Computed values

| compound | method | remark | result |
|---|---|---|---|
| monoclinic V2O5(001)/tetragonal GdVO4(100) interface | r2SCAN+rVV10 | - | ideal work of separation (W_sep) 0.462 J m⁻²; shortest distance across the interface 2.52 Å; potential step due to the interface dipole -0.402 eV |
| cubic MgAl2O4(110)/cubic AlAs(110) interface | r2SCAN+rVV10 | - | ideal work of separation (W_sep) 1.59 J m⁻²; shortest distance across the interface 1.81 Å; potential step due to the interface dipole -1.54 eV |
| cubic SrF2(111)/cubic Mg2Sn(111) interface | r2SCAN+rVV10 | - | ideal work of separation (W_sep) 0.535 J m⁻²; shortest distance across the interface 2.01 Å; potential step due to the interface dipole -1.34 eV |
| cubic NaF(100)/hexagonal GaN(10-10) interface | r2SCAN+rVV10 | - | ideal work of separation (W_sep) 0.692 J m⁻²; shortest distance across the interface 2.02 Å; potential step due to the interface dipole -2.70 eV |
| P63/mmc GaS(0001) on P42/mmc PtS(110), fit 3 | r2SCAN+rVV10 | - | ideal work of separation (W_sep) 0.320 J m⁻²; shortest distance across the interface 2.47 Å; potential step due to the interface dipole -0.678 eV |
| Pnma CaSnO3(100) on I-42d CuGaSe2(110) | r2SCAN+rVV10 | - | ideal work of separation (W_sep) 1.18 J m⁻²; shortest distance across the interface 1.90 Å; potential step due to the interface dipole -0.669 eV |
| tetragonal MgF2(101)/rhombohedral MgB9N(0001) interface | r2SCAN+rVV10 | - | ideal work of separation (W_sep) 0.806 J m⁻²; shortest distance across the interface 1.94 Å; potential step due to the interface dipole 0.0291 eV |
| cubic Au(111)/cubic ScPt3(111) interface | r2SCAN+rVV10 | - | ideal work of separation (W_sep) 3.12 J m⁻²; shortest distance across the interface 2.85 Å; interfacial contact potential 0.466 eV |
| trigonal Ta2C(01-11)/cubic FeNi3(110) interface | r2SCAN+rVV10 | - | ideal work of separation (W_sep) 4.08 J m⁻²; shortest distance across the interface 2.21 Å; interfacial contact potential 0.0283 eV |
| cubic NaF(100)/tetragonal SrO2(001) interface | r2SCAN+rVV10 | - | ideal work of separation (W_sep) 0.332 J m⁻²; shortest distance across the interface 2.63 Å; potential step due to the interface dipole -0.442 eV |
| Pm-3m TmMg(100) on Fm-3m ZrN(100) | r2SCAN+rVV10 | - | ideal work of separation (W_sep) 2.17 J m⁻²; shortest distance across the interface 2.44 Å; interfacial contact potential 1.01 eV |
| P63/mmc MoS2(0001) on P3121 AlPO4(0001) | r2SCAN+rVV10 | - | ideal work of separation (W_sep) 0.306 J m⁻²; shortest distance across the interface 2.71 Å; potential step due to the interface dipole -0.772 eV |
| Im-3m W(100) on Pm-3m ScAl3(100) | r2SCAN+rVV10 | - | ideal work of separation (W_sep) 4.57 J m⁻²; shortest distance across the interface 2.49 Å; interfacial contact potential -0.0223 eV |
| cubic Ag(111)/cubic BeS(100) interface, lattice match 2 | r2SCAN+rVV10 | this method failed a lab check: work of separation | ideal work of separation (W_sep) 0.890 J m⁻² |
| C2/c CaAl4O7(11-1) on F-43m InSb(110) | r2SCAN+rVV10 | - | ideal work of separation (W_sep) 0.615 J m⁻²; shortest distance across the interface 2.02 Å; potential step due to the interface dipole 0.159 eV |
| hexagonal Sr(0001)/rhombohedral NaRhO2(10-14) interface | r2SCAN+rVV10 | this method failed a lab check: work of separation | ideal work of separation (W_sep) 1.93 J m⁻² |
| tetragonal BaWO4(001)/orthorhombic AlInN2(100) [wurtzite (11-20)] interface | r2SCAN+rVV10 | - | ideal work of separation (W_sep) 1.82 J m⁻²; shortest distance across the interface 1.82 Å; potential step due to the interface dipole -0.958 eV |
| trigonal Ag2F(01-11)/cubic NaCl(100) interface | r2SCAN+rVV10 | this method failed a lab check: work of separation | ideal work of separation (W_sep) 0.489 J m⁻² |
| cubic KF(100)/orthorhombic MgTi2O5(001) interface | r2SCAN+rVV10 | - | ideal work of separation (W_sep) 0.761 J m⁻²; shortest distance across the interface 2.02 Å; potential step due to the interface dipole -2.61 eV |
| TiSi2(010) [Cmcm]/hexagonal GaN(10-10) interface | r2SCAN+rVV10 | this method failed a lab check: work of separation | ideal work of separation (W_sep) 2.30 J m⁻² |
| TiO2(110) [P42/mnm]/cubic CdTe(110) interface | r2SCAN+rVV10 | - | ideal work of separation (W_sep) 0.563 J m⁻²; shortest distance across the interface 2.36 Å; potential step due to the interface dipole 0.0919 eV |
| tetragonal GeO2(100)/cubic GaN(100) interface | r2SCAN+rVV10 | - | ideal work of separation (W_sep) 3.36 J m⁻²; shortest distance across the interface 1.82 Å; potential step due to the interface dipole -1.04 eV |
| tetragonal FeNi(001)/cubic KTaO3(100) interface | r2SCAN+rVV10 | this method failed a lab check: work of separation | ideal work of separation (W_sep) 0.618 J m⁻² |
| hexagonal AlTi4N3(0001)/cubic YRh2(111) interface | r2SCAN+rVV10 | - | ideal work of separation (W_sep) 3.98 J m⁻²; shortest distance across the interface 2.57 Å; interfacial contact potential 0.382 eV |
| interface between Os(0001) and SrSnO3(001) (orthorhombic perovskite type) | r2SCAN+rVV10 | this method failed a lab check: a work of adhesion's change between two substrates | separation work 2.25 J m⁻²; work of adhesion (limited to the metal's work of cohesion) 2.25 J m⁻²; Young–Dupré contact angle 113 degrees |
| cubic Cu(111)/tetragonal VNi3(112) interface | r2SCAN+rVV10 | - | ideal work of separation (W_sep) 4.43 J m⁻²; shortest distance across the interface 2.50 Å; interfacial contact potential -0.175 eV |
| cubic CuI(100)/rhombohedral CuCrO2(1-102) interface | r2SCAN+rVV10 | - | ideal work of separation (W_sep) 0.534 J m⁻²; shortest distance across the interface 1.98 Å; potential step due to the interface dipole 1.15 eV |
| cubic NaCl(100)/tetragonal BaTiO3(100) interface | r2SCAN+rVV10 | - | ideal work of separation (W_sep) 1.13 J m⁻²; shortest distance across the interface 2.50 Å; potential step due to the interface dipole -0.0876 eV |
| tetragonal ZnGeAs2(110)/cubic SiGe(110) interface | r2SCAN+rVV10 | - | ideal work of separation (W_sep) 2.33 J m⁻²; shortest distance across the interface 2.36 Å; potential step due to the interface dipole -0.255 eV |
| orthorhombic ZrSi(010)/cubic ZnS(110) interface, lattice match 2 | r2SCAN+rVV10 | this method failed a lab check: work of separation | ideal work of separation (W_sep) 0.772 J m⁻² |
| Cmce Ga(001) on C2/c ZrMo2O8(20-1) | r2SCAN+rVV10 | this method failed a lab check: work of separation | ideal work of separation (W_sep) 0.644 J m⁻² |
| Fm-3m Pt(111) on Fm-3m Rb2TeCl6(111) | r2SCAN+rVV10 | this method failed a lab check: work of separation | ideal work of separation (W_sep) 0.506 J m⁻² |